Computed values

Task: estimate the revTPSS result for RbAg3Mg4Sb4 in No. 107.
Answer: density of states N(E) averaged over approximately E_F ± 0.4 eV 0.219 states/eV per atom

Q: What does r2SCAN+rVV10 give for CuNi5B6 in No. 8?
A: The density of states N(E) averaged over approximately E_F ± 0.4 eV is 0.241 states/eV per atom.

Task: estimate the r²SCAN result for stannous telluride in No. 156.
Answer: density of states N(E) averaged over approximately E_F ± 0.4 eV 0.110 states/eV per atom

Q: What does LDA give for WRu3Ga2 in No. 123?
A: The density of states N(E) averaged over approximately E_F ± 0.4 eV is 0.586 states/eV per atom.

Task: estimate the optB88-vdW result for NaLaVO4 in No. 129 (remark: not the ground state).
Answer: density of states N(E) averaged over approximately E_F ± 0.4 eV 0.400 states/eV per atom, degree of spin polarisation around E_F 74.40 % and largest atomic spin magnetic moment 0.846 μ_B

Task: estimate the LDA result for CV2 in No. 164.
Answer: density of states N(E) averaged over approximately E_F ± 0.4 eV 0.649 states/eV per atom

Q: What does PBEsol+D3(BJ) give for Ba3Hg2Cd2As4 in P-3m1?
A: The density of states N(E) averaged over approximately E_F ± 0.4 eV is 0.389 states/eV per atom.

Q: What does GGA-PBEsol give for Zr3PdPt2Zn3In3 in No. 44?
A: The density of states N(E) averaged over approximately E_F ± 0.4 eV is 0.369 states/eV per atom, the frequency of the highest optical mode at Γ in the computed cell is 205.8 cm^-1 and the excess enthalpy over a mechanical mixture of F-43m ZrPtZnIn and F-43m ZrPdZnIn is -1.208 meV atom⁻¹.

Task: estimate the WC result for LiCu2BiS4 in No. 121.
Answer: density of states N(E) averaged over approximately E_F ± 0.4 eV 0.553 states/eV per atom, frequency of the highest optical mode at Γ in the computed cell 448.3 cm^-1 and excess enthalpy over a mechanical mixture of I-42m Cu3BiS4 and I-42m Li3BiS4 4.919 meV atom⁻¹

Q: What does GGA-PBEsol give for La8Se3O in No. 8?
A: The density of states N(E) averaged over approximately E_F ± 0.4 eV is 1.280 states/eV per atom and the excess enthalpy over a mechanical mixture of P63mc La2O and P63mc La2Se is 32.66 meV atom⁻¹.

Task: estimate the r²SCAN result for MnVCo6Ga4 in No. 12 (remark: doubtful).
Answer: density of states N(E) averaged over approximately E_F ± 0.4 eV 0.498 states/eV per atom, degree of spin polarisation around E_F 13.31 % and largest atomic spin magnetic moment 3.332 μ_B

Q: What does GGA-PBEsol give for Ta3Nb5AlGaGe2 in P1?
A: The density of states N(E) averaged over approximately E_F ± 0.4 eV is 0.670 states/eV per atom, the modulus of rigidity (Hill average) is 109.7 GPa, the VRH Young's modulus is 276.9 GPa, the frequency of the highest optical mode at Γ in the computed cell is 408.6 cm^-1, the excess enthalpy over a mechanical mixture of P422 Ta8AlGaGe2 and P422 Nb8AlGaGe2 is -1.26 meV atom⁻¹ and the Hill-averaged Poisson ratio is 0.262.